DFT results

| compound | symmetry | functional | enthalpy of formation [eV/atom] | experiment |
|---|---|---|---|---|
| ceria (CeO2) | Fm-3m | optB88-vdW | -3.70 | formation enthalpy -1089 kJ/mol (298 K) |
| Nb₃Se₅Cl₇ | P2₁/m | LAK | -1.27 | - |